When Ac3GeSe2 (No. 71) is calculated with derived from Eliashberg theory (on r2SCAN's linear response, with PBEsol's spin-orbit correction), the μ₀H_c(0 K) is 0 mT.